Calculated properties

Compound	Symmetry	Functional	Result
MnZnGa2	P4/mmm	r2SCAN	closest Mn–Ga contact distance 2.74 Å; closest Zn–Ga contact distance 2.74 Å
CuRh3Zr8	P4/mmm, No. 123	r2SCAN	closest Zr–Rh contact distance 2.84 Å; closest Zr–Cu contact distance 2.88 Å
Co3Ga2Zn2	R-3m, No. 166	r2SCAN	closest Co–Ga contact distance 2.38 Å; closest Co–Zn contact distance 2.44 Å
MoNb6Sn	Pm-3, No. 200	r2SCAN	nearest-neighbour spacing d(Nb–Nb) 2.52 Å; closest Nb–Mo contact distance 2.91 Å; closest Nb–Sn contact distance 2.96 Å
Al2Sc5	R-3m, No. 166	r2SCAN	closest Sc–Al contact distance 2.85 Å
AgLaSrTe3	Cmcm, No. 63	r2SCAN+rVV10	closest Ag–Te contact distance 2.80 Å; closest La–Te contact distance 3.22 Å; closest Sr–Te contact distance 3.34 Å
BaIn2Te4	P4/nbm, No. 125	r2SCAN+rVV10	closest In–Te contact distance 2.82 Å; closest Ba–Te contact distance 3.62 Å
Se4Tl4V	I-42m, No. 121	r2SCAN+rVV10	closest V–Se contact distance 2.36 Å; closest Tl–Se contact distance 2.95 Å
B2CeIr3	P6/mmm, No. 191	r2SCAN	closest Ir–B contact distance 2.21 Å; nearest-neighbour spacing d(Ce–Ce) 3.05 Å
TeZr7	Fm-3m, No. 225	r2SCAN	closest Zr–Te contact distance 3.17 Å; nearest-neighbour spacing d(Zr–Zr) 3.17 Å
In2MgPdPt2Zr3	Amm2, No. 38	r2SCAN	closest Mg–Pd contact distance 2.59 Å; closest Pd–In contact distance 2.68 Å; closest Mg–Pt contact distance 2.77 Å; closest Zr–Pt contact distance 2.79 Å
K2PmTbSe4	P2/m	r2SCAN+rVV10	closest Tb–Se contact distance 2.89 Å; closest Pm–Se contact distance 2.94 Å; closest K–Se contact distance 3.26 Å
Mo4PdTa5	P4/mmm, No. 123	r2SCAN	closest Ta–Mo contact distance 2.72 Å; closest Ta–Pd contact distance 2.82 Å
Ba5Ca4	I4/mmm	r2SCAN	nearest-neighbour spacing d(Ca–Ca) 3.92 Å; closest Ba–Ca contact distance 4.10 Å
I4KLa	P2/m, No. 10	r2SCAN+rVV10	closest La–I contact distance 3.11 Å; closest K–I contact distance 3.42 Å
CaPo4Sc2	P2/m, No. 10	r2SCAN+rVV10	closest Sc–Po contact distance 2.95 Å; closest Ca–Po contact distance 3.15 Å
Cl6Cs3Np	C2/m, No. 12	r2SCAN+U	closest Np–Cl contact distance 2.75 Å; closest Cs–Cl contact distance 3.37 Å
Ag4Ba3Ga2	C2/m, No. 12	r2SCAN	closest Ag–Ga contact distance 2.65 Å; closest Ba–Ag contact distance 3.46 Å
Pd3RhSb2	Ibam, No. 72	r2SCAN	closest Pd–Sb contact distance 2.61 Å; closest Rh–Sb contact distance 2.62 Å
PbS4SiSr	P2_1/m, No. 11	r2SCAN+rVV10	closest Si–S contact distance 2.11 Å; closest Pb–S contact distance 2.90 Å; closest Sr–S contact distance 3.00 Å
Nb5Mn	P4/mmm	r2SCAN	closest Nb–Mn contact distance 2.77 Å; nearest-neighbour spacing d(Nb–Nb) 2.84 Å
Ba6Cl2SSe3	C2/m, No. 12	r2SCAN+rVV10	closest Ba–S contact distance 3.17 Å; closest Ba–Se contact distance 3.20 Å; closest Ba–Cl contact distance 3.26 Å
Sr3Ca6Mg	P21/m	r2SCAN	closest Ca–Mg contact distance 3.42 Å; nearest-neighbour spacing d(Ca–Ca) 3.70 Å; closest Sr–Ca contact distance 3.91 Å
Al3Sc2Zn3	Amm2, No. 38	r2SCAN	closest Zn–Al contact distance 2.75 Å; closest Sc–Zn contact distance 2.85 Å; closest Sc–Al contact distance 2.86 Å
La4Pt	I4/m, No. 87	r2SCAN	closest La–Pt contact distance 3.13 Å
CoMoP2	Pnma, No. 62	r2SCAN	closest Co–P contact distance 2.17 Å; closest Mo–P contact distance 2.46 Å
RuCuZn2	Fm-3m	r2SCAN	closest Cu–Zn contact distance 2.56 Å; closest Ru–Zn contact distance 2.56 Å
Nb6SbTa5	Immm, No. 71	r2SCAN	closest Ta–Nb contact distance 2.81 Å; closest Nb–Sb contact distance 2.93 Å
LaLi2NaP2	P-3m1, No. 164	r2SCAN	closest Li–P contact distance 2.58 Å; closest Na–Li contact distance 2.73 Å; closest La–P contact distance 3.07 Å
Ga6IrSr2	P-3m1, No. 164	r2SCAN	closest Ir–Ga contact distance 2.59 Å; closest Sr–Ga contact distance 3.16 Å
Sc3Pd2Si4	C2/m	r2SCAN	closest Pd–Si contact distance 2.38 Å; closest Sc–Si contact distance 2.71 Å
EuO12P4Rb2	I-4, No. 82	r2SCAN	closest P–O contact distance 1.48 Å; closest Eu–O contact distance 2.54 Å; closest Rb–O contact distance 2.87 Å